Sn₂ZrPbO₆ (P4mm) by MACE-MPA-0 (machine-learned potential) → volume 14.7 Å³ per atom
ScAg₅As (P4/mmm) by HSE06 → volume 19.7 Å³ per atom
Zr₂Pb (I4/mcm) by r2SCAN → volume 23.8 Å³ per atom
CdHg₃MgSe₅ (R3m), at 1.5 GPa by PBEsol → volume 27.5 Å³ per atom
Si2H2Cl4 (P21/c), at 6 GPa by r2SCAN+rVV10 → volume 17.2 Å³ per atom
RhCu₇ (P2/m) by PBEsol → volume 11.7 Å³ per atom
Pt₃AgIn₂ (P4/mmm) by mBEEF → volume 16.7 Å³ per atom
Ga₂IBr (C2/m), (001)-plane biaxial strain: -0.8% by HSE06+D3 → volume 35.5 Å³ per atom